First-principles data

Calculations on an O atom (bonded to 2 In, 1 Ga and 1 Zn; 3.98 Å from the defect) at interstitial H (charge +1; as a hydroxyl; nearest metals Zn at 2.5 Å, In at 2.6 Å, Ga at 2.6 Å, Zn at 2.6 Å and Zn at 2.8 Å) in low-density a-InGaZnO₄ model with ρ = 4.75 g·cm⁻³ with r²SCAN (remark: not checked against measurements; a learned potential made the glass; includes a lasting rearrangement of the glass; without the cell's charged background, about 0.2 eV higher per unit of positive charge; with the core hole its sign may differ) yield an initial-state O 1s core-level shift (CLS) from the mean O binding energy in the defect-free film of 0.14 eV and an initial-state oxygen 1s core-electron binding energy minus that of the same atom without the defect of -0.14 eV.